Calculations on the reaction N-MoF5* + NH3 → N-MoF4(NH2)* + HF (co-reactant's ligand exchange; following N-H* + MoF6 → N-MoF5* + HF; the grafted Mo is bonded to one N of the surface; one surface proton has also moved) on β-Si3N4(0001) terminated with 6.0 NH2 and 6.0 NH groups per nm² (in-plane supercell area 1.50 nm²) with r2SCAN+rVV10 yield a new Mo-N bond length in the product of 1.95 Å.